We ran transition-state theory on HSE06-D3(BJ)//r2SCAN+rVV10 on the reaction O-H* + (O)2Al(OiPr)* → (O)3Al* + iPrOH (later ligand exchange; following O-H* + AlMe2(OiPr) → O-AlMe(OiPr)* + CH4 and then O-H* + O-AlMe(OiPr)* → (O)2Al(OiPr)* + CH4; the grafted Al is bonded to two O, one OH and one Si of the surface) on amorphous SiO2 surface bearing 4.1 OH groups per nm² (1.45 nm² supercell) (remark: r2SCAN+rVV10 missed its lab check on barriers; one patch of a glass that a learned potential made; the products lie above the transition state) and found that its base-10 logarithm of the barrier-crossing rate constant in s⁻¹ at 100 °C is 7.2, its base-10 logarithm of the barrier-crossing rate constant in s⁻¹ at 200 °C is 8.2, its base-10 logarithm of the barrier-crossing rate constant in s⁻¹ at 300 °C is 8.9 and its base-10 logarithm of the barrier-crossing rate constant in s⁻¹ at 400 °C is 9.3.
When the etch step (*Si)SiF3 + HF(g) + NH3(g) → *SiH + NH3(g) + SiF4(g) (HF breaking the last Si-Si back bond, with NH3 as the proton's relay; once the site has reacted with 2 HF) on Si(111), with one H on each top Si atom (1.15 nm² cell) is calculated with transition-state theory on r2SCAN+rVV10 (remark: this method missed its lab check on barriers), the log10 of the kinetic constant in s⁻¹ for the adsorbed molecule passing over the barrier at 25 °C is 3.0, the log10 of the kinetic constant in s⁻¹ for the adsorbed molecule passing over the barrier at 250 °C is 6.1 and the log10 of the kinetic constant in s⁻¹ for the adsorbed molecule passing over the barrier at 600 °C is 7.6.
When the reaction SiHCl* → Si* + HCl(g) (elimination from an adsorbed fragment; the group's Cl leaves with one of its own H atoms) bridging the two atoms of one dimer (Ge and Ge) on (001)-(2×1) surface of Si with a Ge surface layer one atom thick, clean away from the reaction site (2.36 nm² supercell) is calculated with transition-state theory on r2SCAN+rVV10 (remark: not checked against measurements; the products lie above the transition state), the base-10 logarithm of the barrier-crossing rate constant in s⁻¹ at 400 °C is -3.0, the base-10 logarithm of the barrier-crossing rate constant in s⁻¹ at 600 °C is 0.8, the base-10 logarithm of the barrier-crossing rate constant in s⁻¹ at 800 °C is 3.2 and the base-10 logarithm of the barrier-crossing rate constant in s⁻¹ at 1000 °C is 4.8.